DFT results

Calculations on diffusion of the Ni vacancy along the (111) twin boundary in MnP-type NiSi with RPBE (remark: not checked against measurements) yield an E_segr vs the same defect in bulk NiSi (<0 = bound) of -0.29 eV.